First-principles data

r2SCAN-D4/SMD//B3LYP-D4 with no outer waters gives the aqueous conversion of [Ga(C4H2O4)(H2O)4]⁺ (octahedral, singlet, ligand bound by 2 carboxyl O) to [Ga(C4H2O4)(H2O)5]⁺ (octahedral, singlet, ligand bound by 1 carboxyl O) (balanced by liquid water; ligand, in any protonation state: maleate) (remark: not checked against measurements) a standard Gibbs free energy change at 25 °C of -3.0 kJ mol⁻¹.
CCSD(T)//ωB97X-D3(BJ) predicts that the gas-phase dissociative ionization e⁻ + GeMe3F → GeMe2F⁺ + CH3 + 2 e⁻ (remark: not checked against measurements) has an Eth (thermochemical, 0 K) of 10.58 eV.
B2GP-PLYP-D3(BJ)//ωB97X-D3(BJ) gives the gas-phase dissociative ionization e⁻ + SiMe(CF3) → Si(CF3) + CH3⁺ + 2 e⁻ (remark: not checked against measurements) an Eth (thermochemical, 0 K) of 12.96 eV.
RPBE ΔSCF on r2SCAN+rVV10 geometries gives an Al atom (bonded to O and 2 C, and to Ni of the surface) of intact adsorbed AlMe2(OiPr) on pristine NiAl(110) (coverage 1.08 per nm²) (remark: not checked against measurements) a core-level Al 2p3/2 binding-energy shift (relative to Al bonded to O and 2 C in gaseous AlMe2(OiPr), after adding the adsorbate-free surface's work function) of -2.24 eV.